Formula; System; Functional; Remark; Result
freestanding (011)-oriented HfO2 thin film 8 cation layers thick, cut from the ferroelectric orthorhombic Pca2_1 phase; top and bottom surfaces each with 4 adsorbed H2O per 37 Å² cell, polar direction c; one-shot HSE06 on r2SCAN+rVV10 orbitals and geometries; "the same calculation in r2SCAN+rVV10 missed its lab check; includes the effect of the field from its faces' net charge; the bare film is only metastable"; reaction energy per H2O taken up by the bare film (negative if exothermic) -1.111 eV
free-standing (100) slab of nonpolar orthorhombic (Pbcn) ZrO2 with 6 cation layers; Miller indices referred to a 5.0 × 5.6 × 5.2 Å cell, 2 H2O adsorbed per 29 Å² surface cell on each side; PBEsol on r2SCAN+rVV10 geometries; "the same calculation in r2SCAN+rVV10 missed its lab check; the Pbcn crystal isn't quite a minimum; the bare film is only metastable"; reaction energy per H2O taken up by the bare film (negative if exothermic) -1.862 eV
freestanding (011)-oriented Hf0.5Zr0.5O2 thin film 8 cation layers thick, cut from the ferroelectric orthorhombic Pca2_1 phase; alternating hafnium and zirconium planes, polar direction c, 1 by 2 cell of area 75 Å² in which the positive face gains 3 F⁻ and the negative face has 3 O replaced by F; r2SCAN on r2SCAN+rVV10 geometries; "not checked against measurements; includes the effect of the field from its faces' net charge; the bare film is only metastable; it may have no barrier to the lower form; only metastable"; surface charge-pair formation energy E_f with respect to the clean film (per pair, HF in, H2O out, favorable if negative) -3.322 eV